Computed values

pristine cobalt (0001) substrate, surface Co atom (bonded to 9 Co, and to Ga of the adsorbate; level with the adsorbate-free surface's top heavy atom; one of 3 alike) beside reacted GaMe3 (split into CH3Ga (on Co) and 2 × CH3 (on Co)), adsorbed at a surface density of 1.19 × 10¹⁴ per cm² | PBEsol ΔSCF on r²SCAN+rVV10 geometries (remark: its lab check passed, but had no case like this; other products may be lower; about the mean of a spin-split line) | core-level Co 2p3/2 binding-energy shift (relative to the substrate's own line): -0.16 eV